First-principles data

| formula | space group | case | method | result |
|---|---|---|---|---|
| monoclinic hafnium(IV) oxide | No. 14 | calcium–tungsten defect pair (CaHf–WHf) | r²SCAN | ΔE relative to the closest pair (lowest found, q = 0, d = 4.54 Å) 0.56 eV |
| hexagonal gallium mononitride | - | aluminum–boron defect pair (AlGa–BGa) | r²SCAN | ΔE relative to the closest pair (lowest found, q = 0, d = 4.5 Å) -0.06 eV |